Computed values

| crystal | symmetry | functional | result |
|---|---|---|---|
| Zn2SrP2 | P-3m1, No. 164 | GGA-PBEsol | lowest optical phonon at the zone centre (negative if imaginary) 81.40 cm⁻¹; mean lattice thermal conductivity at 300 K 8.810 W/(m K); lattice thermal conductivity across the c axis at 300 K 10.27 W/(m K); lattice thermal conductivity along the c axis at 300 K 5.897 W/(m K); mean lattice thermal conductivity at 300 K with a single isotope of each element 9.332 W/(m K) |
| GaBPSb | P3m1, No. 156 | B3PW91 | calculated smallest direct gap 2.043 eV |